Simulation summary

| crystal | case | theory | bond-breaking Ti···F distance [Å] | bond order (Mayer) of the Ti–F bond undergoing cleavage | bond-breaking Si···H distance [Å] | bond order (Mayer) of the Si–H bond undergoing cleavage | length of the developing titanium–hydrogen bond [Å] | MBO of the forming Ti–H bond |
|---|---|---|---|---|---|---|---|---|
| the transition state of the gas-phase ligand exchange TiHF3 + SiH4 → TiH2F2 + SiH3F | singlet path | ωB97X-D3(BJ) | 1.99 | 0.39 | 1.71 | 0.42 | 1.76 | 0.55 |